Simulation summary

Calculations on Mn6Fe6CoNi2 (Cm) with HISS (remark: doubtful: it includes the strain energy of another functional's geometry) yield a formation energy referenced to the R3m phases of Mn2Fe2Ni and Mn2Fe2Co of -1373 meV/atom.